Q: What does HSE give for an O atom (bonded to 2 Zn at 1.90 Å and 1 In at 2.01 Å; 2.5 Å from the defect's centre; 0.3 Å into the amorphous InGaZnO4 from the interface) at an O vacancy (charge 0; 2.4 Å into the amorphous InGaZnO4 from the interface) in a stack of amorphous InGaZnO4 with an amorphous HfO2 overlayer (remark: one small model of the interface; includes a wider rearrangement of the stack; atoms move off their sites)?
A: The oxygen partial atomic charge (IAO scheme, ground state) is -1.14 e.

Q: What does HSE give for an O atom (bonded to 3 Al at 1.80 to 2.06 Å; 5.1 Å from the defect's centre; 3.2 Å into the amorphous Al2O3 from the interface) at an O vacancy (charge 0; 1.2 Å into the amorphous Al2O3 from the interface) in a stack of amorphous InGa3Zn2O8 with an amorphous Al2O3 overlayer (remark: one small model of the interface; includes a wider rearrangement of the stack; atoms move off their sites)?
A: The oxygen partial atomic charge (IAO scheme, ground state) is -0.89 e.